Formula, Case, Theory, Remark, Isotropic ⁶⁹Ga hyperfine coupling a [MHz], Axial ⁶⁹Ga hyperfine coupling b (A∥ = a + 2b) [MHz]
wurtzite GaN, "In_Ga–Mn_Ga complex, charge +2, spin 1, about C1 symmetry, nucleus: Ga with 4 N at 1.92 to 2.05 Å, 3.21 Å from the atom with the most spin", PBEsol on HSE06 geometries, the isotropic part lacks core polarization, 25.3, 2.49